First-principles data

Q: What does DFT-PBE give for rhombohedral PbSnSe2 (No. 166)?
A: The volume is 28.9 A^3/atom.

Task: estimate the GFN1-xTB (tight binding) result for cubic MgZnGa4O8 (No. 216) (biaxial ε∥ = -1.2%, (110) plane).
Answer: volume 11.2 A^3/atom